r2SCAN run on RhFe5 in Cmmm, orthorhombic finished: logarithmic derivative of the magnetic moment with respect to volume = 0.47, incompressibility K = 190 GPa